Simulation summary

[r²SCAN+rVV10] glassy Y2Si2O7, reaction Si-O + HF → Si-F + H-O of one molecule with one Si-O bond, at one 1.65 Å bond picked for a low product, with the attacked Si bonded to 4 O, and the leaving O to 1 Si and 2 Y at angles of 92° and 122° to the bond, before the molecule comes (remark: a learned potential made the glass): net charge on the attacked Si by Bader partitioning = 3.20 e, Bader charge on the leaving O atom = -1.57 e
[r²SCAN+rVV10] Si40O70 model of amorphous SiOₓ with x = 1.75, reaction Si-O + H2 → Si-H + H-O of one molecule with one Si-O bond, at one 1.63 Å bond picked for a low product, with the attacked Si bonded to 4 O, and the leaving O to 2 Si at an angle of 139° to the bond, with the molecule beside it, before it reacts (remark: the glass is a bond-switching model): net charge on the attacked Si by Bader partitioning = 3.26 e, Bader charge on the leaving O atom = -1.63 e, Bader charge q of the attacking H from the incoming molecule = 0.01 e, q_Bader(transferred H) = -0.01 e
[r²SCAN+rVV10] amorphous SiCN:H with a hydrogen content of 21 at.% (simulation cell Si46N32C26H28), reaction Si-H + HCl → Si-Cl + H2 of one molecule with one Si-H bond, at one 1.49 Å bond picked for a low transition state and for a low product, with the attacked Si bonded to 1 H, 2 N and 1 C, and the leaving H to 1 Si, with the molecule beside it, before it reacts (remark: the glass is a bond-switching model): net charge on the attacked Si by Bader partitioning = 2.87 e, Bader charge on the leaving H atom = -0.66 e, Bader charge on the Cl atom of the molecule = -0.41 e, q_Bader(transferred H) = 0.34 e
[r²SCAN+rVV10] amorphous Zn2SiO4, reaction Si-O + HCl → Si-Cl + H-O of one molecule with one Si-O bond, at one 1.65 Å bond picked for a low transition state, with the attacked Si bonded to 4 O, and the leaving O to 1 Si and 3 Zn at angles of 89°, 121° and 123° to the bond, before the molecule comes (remark: a learned potential made the glass): net charge on the attacked Si by Bader partitioning = 3.21 e, Bader charge on the leaving O atom = -1.48 e
[r²SCAN+rVV10] amorphous SiBCN (hydrogen content 8 at.%, cell composition Si28B24N54C8H10), reaction Si-C + CH3OH → Si-OCH3 + H-C of one molecule with one Si-C bond, at one 1.93 Å bond picked for a low transition state, with the attacked Si bonded to 3 N and 1 C, and the leaving C to 2 B and 2 Si at angles of 95°, 112° and 129° to the bond, with the molecule beside it, before it reacts (remark: the glass is a bond-switching model): net charge on the attacked Si by Bader partitioning = 2.98 e, Bader charge on the leaving C atom = -2.48 e, Bader charge on the O atom of the molecule = -1.33 e, q_Bader(transferred H) = 0.65 e
[r²SCAN+rVV10] hydrogenated amorphous silicon carbide (a-SiC:H, 42 at.% H, Si40C44H60 cell), reaction Si-Si + H2S → Si-SH + H-Si of one molecule with one Si-Si bond, at one 2.31 Å bond picked as typical, with the attacked Si bonded to 1 H, 2 C and 1 Si, and the leaving Si to 2 C and 2 Si at angles of 103°, 113° and 114° to the bond, before the molecule comes (remark: the glass is a bond-switching model): net charge on the attacked Si by Bader partitioning = 2.11 e, Bader charge on the leaving Si atom = 1.54 e
[r²SCAN+rVV10] organosilicate glass (SiCOH) with CH3/Si = 1 (Si22C22O33H66 model), reaction Si-CH3 + H2S → Si-SH + CH4 of one molecule with one Si-CH3 bond, at one 1.84 Å bond picked as typical, with the attacked Si bonded to O at 1.63, O at 1.63, O at 1.63 and C at 1.84 Å, and the leaving C to 3 H and 1 Si at angles of 111°, 111° and 111° to the bond, in the product (remark: the glass is a bond-switching model): net charge on the attacked Si by Bader partitioning = 3.14 e, Bader charge on the S atom of the molecule = -0.70 e
[r²SCAN+rVV10] silicon-rich a-SiN:H ([H] = 13 at.%, cell composition Si52N56H16), reaction Si-Si + H2 → Si-H + H-Si of one molecule with one Si-Si bond, at one 2.6 Å bond picked for a low transition state, with the attacked Si bonded to 2 N and 2 Si, and the leaving Si to 1 N and 3 Si at angles of 109°, 112° and 126° to the bond, before the molecule comes (remark: the glass is a bond-switching model): net charge on the attacked Si by Bader partitioning = 1.58 e, Bader charge on the leaving Si atom = 0.91 e
[r²SCAN+rVV10] amorphous MgSiO3, reaction Si-O + H2 → Si-H + H-O of one molecule with one Si-O bond, at one 1.63 Å bond picked as typical, with the attacked Si bonded to 4 O, and the leaving O to 1 Si and 2 Mg at angles of 117° and 125° to the bond, at the transition state (remark: a learned potential made the glass; other bonds change too; the highest of 3 saddles; a higher saddle may lie on the way): net charge on the attacked Si by Bader partitioning = 3.18 e, Bader charge on the leaving O atom = -1.54 e, Bader charge q of the attacking H from the incoming molecule = -0.70 e, q_Bader(transferred H) = 0.64 e
[r²SCAN+rVV10] amorphous Al2SiO5, reaction Si-O + H2 → Si-H + H-O of one molecule with one Si-O bond, at one 1.57 Å bond picked for a low transition state, with the attacked Si bonded to 4 O, and the leaving O to 1 Si and 1 Al at an angle of 147° to the bond, at the transition state (remark: a learned potential made the glass; other bonds change too; the highest of 2 saddles; the attacked bond doesn't fully break): net charge on the attacked Si by Bader partitioning = 3.15 e, Bader charge on the leaving O atom = -1.54 e, Bader charge q of the attacking H from the incoming molecule = -0.68 e, q_Bader(transferred H) = 0.67 e
[r²SCAN+rVV10] glassy Hf2Si2O5N2, reaction Si-O + NH3 → Si-NH2 + H-O of one molecule with one Si-O bond, at one 1.61 Å bond picked for a low product, with the attacked Si bonded to 3 O and 1 N, and the leaving O to 1 Si and 1 Hf at an angle of 97° to the bond, at the transition state (remark: a learned potential made the glass; the highest of 2 saddles): net charge on the attacked Si by Bader partitioning = 3.17 e, Bader charge on the leaving O atom = -1.42 e, Bader charge on the N atom of the molecule = -1.54 e, q_Bader(transferred H) = 0.57 e
[r²SCAN+rVV10] B/P co-doped amorphous silica (3 B and 2 P per 14 Si, Si28B6P4O75 supercell), reaction Si-O + H2S → Si-SH + H-O of one molecule with one Si-O bond, at one 1.62 Å bond picked as typical, with the attacked Si bonded to 4 O, and the leaving O to 2 Si at an angle of 143° to the bond, with the molecule beside it, before it reacts (remark: the glass is a bond-switching model): net charge on the attacked Si by Bader partitioning = 3.28 e, Bader charge on the leaving O atom = -1.63 e, Bader charge on the S atom of the molecule = 0.08 e, q_Bader(transferred H) = -0.02 e
[r²SCAN+rVV10] glassy TiSi2O6, reaction Si-O + H2O → Si-OH + H-O of one molecule with one Si-O bond, at one 1.61 Å bond picked as typical, with the attacked Si bonded to 4 O, and the leaving O to 2 Si at an angle of 155° to the bond, before the molecule comes (remark: a learned potential made the glass): net charge on the attacked Si by Bader partitioning = 3.26 e, Bader charge on the leaving O atom = -1.64 e
[r²SCAN+rVV10] methylated silica glass (SiCOH) with three Si atoms per methyl group (simulation cell Si30C10O55H30), reaction Si-O + CH3OH → Si-OCH3 + H-O of one molecule with one Si-O bond, at one 1.62 Å bond picked for a low transition state, with the attacked Si bonded to 4 O, and the leaving O to 2 Si at an angle of 122° to the bond, with the molecule beside it, before it reacts (remark: the glass is a bond-switching model): net charge on the attacked Si by Bader partitioning = 3.26 e, Bader charge on the leaving O atom = -1.63 e, Bader charge on the O atom of the molecule = -1.20 e, q_Bader(transferred H) = 0.63 e